Ag2HgSiTe2Se2 (C2), Ga on Si's site; the study of a defect (r2SCAN+rVV10, against HSE06's band edges); defect formation energy (DFE) with E$_{F}$ at the center of the band gap, under defect-favoring growth conditions 0.14 eV
S$_{3}$Tm$_{2}$ (P2$_{1}$/m, no. 11), barium replacing thulium; the study of a defect (r2SCAN, against HSE06's band edges, with one trapped carrier's self-interaction removed); defect formation energy (DFE) with E$_{F}$ at the center of the band gap, under defect-favoring growth conditions 1.15 eV